Within PBEsol, WNi₂Al (P4/mmm) is found to have a Debye temperature from elastic constants of 423.1 K.
YGaN₂ (P4̄m2) was studied in AM05, where its Debye temperature from elastic constants equals 338.7 K.
Cs₂CuAuBr₆ (I4/mmm) was studied in PBEsol, where its Debye temperature from elastic constants equals 132.5 K.
Cd2HgMgS4 (Pmm2) was studied in PBEsol, where its Debye temperature from elastic constants equals 216.2 K.
Within rVV10, SnMoTe4 (Cm) is found to have a Debye temperature from elastic constants of 147.7 K.
Within PBEsol, BaGeS2 (Pm) is found to have a Debye temperature from elastic constants of 262.4 K and a mh* (harmonic average over directions) of 1.112 m0.
Within PBEsol, Na₂CuGaF₆ (C2/m) is found to have a Debye temperature from elastic constants of 277.9 K.
Au₂AgAl (R3̄m) was studied in PBEsol, where its Debye temperature from elastic constants equals 179.4 K.
SrPdH2 (R-3m) was studied in PBEsol, where its Debye temperature from elastic constants equals 204.9 K.
Ag₂LiRhH₆ (P3̄m1) was studied in LDA, where its Debye temperature from elastic constants equals 179.9 K.
MgPt2In (I4/mmm) was studied in optB88-vdW, where its Debye temperature from elastic constants equals 255.1 K.
Within PBEsol, ordered HgSn₀.₅Si₀.₅P₂ (I4̄) is found to have a Debye temperature from elastic constants of 282.6 K.
NaAlS₂ (C2/c) was studied in PBEsol, where its Debye temperature from elastic constants equals 313.1 K.
Within SevenNet-0+D3(BJ) (machine-learned potential), Hf₂H₄Se₃S (Cm) (remark: doubtful: it relaxed to a cell whose proportions differ from the given one's by over 8%) is found to have a Debye temperature from elastic constants of 226.6 K.
Within PBEsol, potassium azide (KN₃) (R3̄m) is found to have a Debye temperature from elastic constants of 208.2 K.
CdAlPSe (R3m) was studied in PBEsol, where its Debye temperature from elastic constants equals 295.8 K.
La₃Y₃Hg₃Mg₂Al (Imm2) was studied in PBEsol, where its Debye temperature from elastic constants equals 188.6 K.
HfScSi (Ima2) was studied in PBEsol, where its Debye temperature from elastic constants equals 375.6 K.
ordered Ni₂Ga₀.₅Al₀.₅Sn (Pmmm) was studied in PBEsol, where its Debye temperature from elastic constants equals 307.5 K.
Al3P2As (Imm2) was studied in PET-OMat-S (machine-learned potential), where its Debye temperature from elastic constants equals 472.5 K.
Within HSE06, ordered Sn₀.₂₅Ge₀.₃₇₅Si₀.₃₇₅ (Cmm2) is found to have a Debye temperature from elastic constants of 371.9 K.
Within PBEsol, Cd2GeSiP4 (I-4) is found to have a Debye temperature from elastic constants of 356.1 K.
Zn₃SeTe₂ (I4̄m2) was studied in LDA, where its Debye temperature from elastic constants equals 234.2 K.
ordered Cs₀.₅Rb₀.₅Li₂Bi (Pmm2) was studied in PBEsol, where its Debye temperature from elastic constants equals 156.5 K.
ordered In₀.₇₅Al₀.₂₅As₀.₅Sb₀.₅ (Fmm2) was studied in PET-OMAD-S (machine-learned potential), where its Debye temperature from elastic constants equals 221.5 K.
Within GFN1-xTB (tight binding), CGe₂Si₂ (Imm2) is found to have a Debye temperature from elastic constants of 463.0 K.
TiNb3 (P4/mmm) was studied in SG4, where its Debye temperature from elastic constants equals 277.9 K. As measured, Ti0.25Nb0.75 (alloy, Im-3m) has a Debye temperature of 254 K (calorimetric, low-temperature specific heat).
Al₂CTe (I4̄2d) was studied in PBEsol, where its Debye temperature from elastic constants equals 434.7 K.
Within GFN1-xTB (tight binding), BAl₃P₃As (Pm) is found to have a Debye temperature from elastic constants of 462.8 K.
Within SevenNet-l3i5 (machine-learned potential), MgCdPtO4 (Imma) is found to have a Debye temperature from elastic constants of 319.7 K.
PdSe₅ (P2/m) was studied in PET-OMAD-S (machine-learned potential), where its Debye temperature from elastic constants equals 232.4 K.
Within MACE-MPA-0 (machine-learned potential), InCu2Ga3O6 (C2/m) is found to have a Debye temperature from elastic constants of 413.7 K.